Calculated properties

Ga<sub>3</sub>Ca<sub>2</sub>Sr<sub>2</sub>GeN<sub>4</sub> [Pm]; HSE06; formation energy -0.61 eV/atom